formula, symmetry, method, formation energy [eV atom⁻¹]
La8Sn5Bi, I-4, r2SCAN+rVV10, -0.98
RuMo7Se16, P1, r2SCAN+rVV10, -0.65
Cu8In7SbSe8S8, C2, r2SCANh, -0.57
Ho5Tl4, P6_3/mcm, GGA-PBEsol, -0.41
Ti12ON2, P312, r²SCAN, -0.98
Hf4ZrMnSb2, I4/mcm, r²SCAN, -0.49
GaAsSe, Pnma, vdW-DF3-opt2, -0.36
Sr2Pt7Al12, P-6, r²SCAN, -1.00